When Ir₃Fe₁₃ (210) (P4/mmm) is calculated with DFT-r2SCAN, the surface energy is 2.7 J/m².